Crystal, System, Theory, Remark, q_IAO(O) in the ground state [e]
a-Al2O3 on a-InGaZnO4, "O atom (bonded to 1 Ga at 1.90 Å, 1 Zn at 1.97 Å and 2 In at 2.15 to 2.25 Å; 3.2 Å from the defect's centre; 7.0 Å into the amorphous InGaZnO4 from the other interface) at an O vacancy with added 2 H (charge +2; 6.8 Å into the amorphous InGaZnO4 from the interface) in a stack", HSE06, one small model of the interface; includes a wider rearrangement of the stack; atoms move off their sites, -0.95
amorphous ZrO2 on amorphous Al2O3, O atom (bonded to 2 Al at 1.72 to 1.76 Å with an angle of 139°; 5.2 Å from the defect's centre; 5.5 Å into the amorphous Al2O3 from the interface) at an O vacancy (charge 0; 3.0 Å into the amorphous Al2O3 from the interface) in a stack, HSE06, one small model of the interface, -0.92